Simulation summary

When a Si atom (in C7H8OSi; bonded to O and C, and to 2 O of the surface) of the adsorbed product of the step O-H* + O-SiPh(OMe)2* → (O)2SiPh(OMe)* + MeOH (earlier: SiPh(OMe)3 binds at O-H and loses OMe as MeOH) on amorphous SiO2 with 4.1 OH per nm² (coverage 0.69 per nm²) is calculated with r2SCAN+rVV10 (remark: one small patch, and a learned potential made the glass; the surface is metastable, as it has a lower form; the product may have lower forms), the d(Si–O) is 1.63 Å, the d(Si–C) is 1.84 Å, the shortest adsorbate–surface Si–O distance is 1.63 Å, the maximum Si–O bond distance to the substrate is 1.66 Å and the z − z(top heavy atom of the adsorbate-free surface) is 0.5 Å.